{"compound": "Pd2B", "space_group": "P6_3/mmc", "method": "hybrid DFT (HSE06)", "near-Fermi-level density of states (DOS, window half-width ≈ 0.2 eV) [states/eV per atom]": 0.412}
{"compound": "SnSiGe2", "space_group": "Fmm2", "method": "r²SCAN+SOC", "near-Fermi-level density of states (DOS, window half-width ≈ 0.2 eV) [states/eV per atom]": 0.022}
{"compound": "HfSn3Zr4O2", "space_group": "Fmmm", "method": "DFT (PBEsol)", "near-Fermi-level density of states (DOS, window half-width ≈ 0.2 eV) [states/eV per atom]": 0.518, "GH [GPa]": 52.49, "modulus of elasticity (Hill average) [GPa]": 136.6, "Poisson's ratio from the Hill-averaged bulk and shear moduli": 0.301, "polycrystalline P-wave velocity [km/s]": 4.762, "transverse acoustic velocity vT in polycrystalline form [km/s]": 2.541}
{"compound": "InAgPdNi", "space_group": "Pmmm", "method": "DFT (PBEsol)", "near-Fermi-level density of states (DOS, window half-width ≈ 0.2 eV) [states/eV per atom]": 0.271, "GH [GPa]": 59.19, "modulus of elasticity (Hill average) [GPa]": 157.1, "Poisson's ratio from the Hill-averaged bulk and shear moduli": 0.328, "polycrystalline P-wave velocity [km/s]": 4.665, "transverse acoustic velocity vT in polycrystalline form [km/s]": 2.363}